Formula & Symmetry & Case & Functional & Remark & Smallest-magnitude principal value of the ⁴⁷Ti hyperfine tensor [MHz] & Principal value of A(⁴⁷Ti) with the second-largest magnitude [MHz] & Principal titanium-47 hyperfine parameter of greatest magnitude [MHz] & a_iso^core(⁴⁷Ti) [MHz] \\
\hline
tetragonal SrTiO3 & I4/mcm & Mg on Ti's site next to interstitial H, charge 0, spin 1/2, about C1 symmetry, nucleus: Ti with 6 O at 1.85 to 2.08 Å, 2.02 Å from the atom with the most spin & hybrid DFT (HSE06) & this charge is never the stable one; some of the distortion may be the host's own & 3.24 & 3.94 & 4.16 & -1.54 \\